## Hf3Pd4 (#148)
r2SCAN results
mean Bader charge (Hf): 1.74 e
mean Bader charge (Pd): -1.31 e

## C13H9F2NO (#2)
r²SCAN+rVV10 results
mean Bader charge (C): 0.21 e
mean Bader charge (H): 0.14 e
mean Bader charge (O): -1.24 e
mean Bader charge (N): -1.32 e
mean Bader charge (F): -0.69 e

## KZr2F8 (#12)
r2SCAN results
mean Bader charge (K): 0.91 e
mean Bader charge (Zr): 2.64 e
mean Bader charge (F): -0.77 e

## MnCr2Se4 (#12)
r2SCAN results
mean Bader charge (Mn): 1.19 e
mean Bader charge (Cr): 1.25 e
mean Bader charge (Se): -0.92 e

## La3RhZn (#12)
r2SCAN results
mean Bader charge (La): 0.95 e
mean Bader charge (Rh): -1.62 e
mean Bader charge (Zn): -1.24 e

## Zr3Fe8Cu (#160)
r2SCAN results
mean Bader charge (Zr): 1.40 e
mean Bader charge (Fe): -0.49 e
mean Bader charge (Cu): -0.32 e

## Bi2PdZrO6 (#5)
r2SCAN results
mean Bader charge (Bi): 1.91 e
mean Bader charge (Pd): 0.90 e
mean Bader charge (Zr): 2.65 e
mean Bader charge (O): -1.23 e

## C4H11Br2N (#62)
r²SCAN+rVV10 results
mean Bader charge (C): 0.21 e
mean Bader charge (H): 0.09 e
mean Bader charge (N): -1.04 e
mean Bader charge (Br): -0.41 e

## Hf5NbRu4 (P4/mmm)
r2SCAN results
mean Bader charge (Hf): 1.40 e
mean Bader charge (Nb): -0.57 e
mean Bader charge (Ru): -1.61 e

## VMnB3 (#63)
r2SCAN results
mean Bader charge (V): 1.32 e
mean Bader charge (Mn): 0.70 e
mean Bader charge (B): -0.67 e

## CsTlCdF6 (#74)
r2SCAN results
mean Bader charge (Cs): 0.95 e
mean Bader charge (Tl): 1.94 e
mean Bader charge (Cd): 1.52 e
mean Bader charge (F): -0.73 e

## Sc2TeSe (R-3m)
r2SCAN results
mean Bader charge (Sc): 1.54 e
mean Bader charge (Te): -1.37 e
mean Bader charge (Se): -1.71 e

## Cs3GaBi2 (Ibam)
r²SCAN+rVV10 results
mean Bader charge (Cs): 0.66 e
mean Bader charge (Ga): 0.16 e
mean Bader charge (Bi): -1.08 e

## Nb3SBrCl6 (#156)
r²SCAN+rVV10 results
mean Bader charge (Nb): 1.66 e
mean Bader charge (S): -0.84 e
mean Bader charge (Br): -0.57 e
mean Bader charge (Cl): -0.60 e

## Au5InSi (P4/mmm)
r2SCAN results
mean Bader charge (Au): -0.37 e
mean Bader charge (In): 0.91 e
mean Bader charge (Si): 0.97 e

## C6H16N2S4W (P-1)
r²SCAN+rVV10 results
mean Bader charge (N): -1.12 e
mean Bader charge (H): 0.20 e
mean Bader charge (W): 1.83 e
mean Bader charge (C): 0.10 e
mean Bader charge (S): -0.84 e

## NaLiRuCl6 (#163)
r2SCAN results
mean Bader charge (Na): 0.89 e
mean Bader charge (Li): 0.91 e
mean Bader charge (Ru): 1.45 e
mean Bader charge (Cl): -0.54 e

## Ba11Bi10 (#139)
r²SCAN+rVV10 results
mean Bader charge (Ba): 1.24 e
mean Bader charge (Bi): -1.36 e

## CaHfIrO6 (#163)
r2SCAN results
mean Bader charge (Ca): 1.67 e
mean Bader charge (Hf): 2.70 e
mean Bader charge (Ir): 2.28 e
mean Bader charge (O): -1.11 e

## LiCeBiS4 (#74)
r²SCAN+rVV10 results
mean Bader charge (Li): 0.91 e
mean Bader charge (Ce): 1.97 e
mean Bader charge (Bi): 1.38 e
mean Bader charge (S): -1.07 e

## ZrFe4Ag (#216)
r2SCAN results
mean Bader charge (Zr): 1.52 e
mean Bader charge (Fe): -0.25 e
mean Bader charge (Ag): -0.52 e

## K3CaCd2F9 (P-3m1)
r2SCAN results
mean Bader charge (K): 0.91 e
mean Bader charge (Ca): 1.65 e
mean Bader charge (Cd): 1.49 e
mean Bader charge (F): -0.82 e

## Hf4PN3 (#194)
r2SCAN results
mean Bader charge (Hf): 1.92 e
mean Bader charge (P): -1.66 e
mean Bader charge (N): -2.00 e

## Hf4Co2Zn5 (P2/m)
r2SCAN results
mean Bader charge (Hf): 1.37 e
mean Bader charge (Co): -1.35 e
mean Bader charge (Zn): -0.56 e